{"compound": "HfRh4Zn2Sn", "space_group": "P4/mmm", "method": "r2SCAN", "Hf 5d partial density of states at the Fermi level per eV per Hf atom": 0.14, "Rh 4d partial density of states at the Fermi level per eV per Rh atom": 0.21, "Zn 3d partial density of states at the Fermi level per eV per Zn atom": 0.004, "Sn 5s partial density of states at the Fermi level per eV per Sn atom": 0.030, "Sn 5p partial density of states at the Fermi level per eV per Sn atom": 0.18}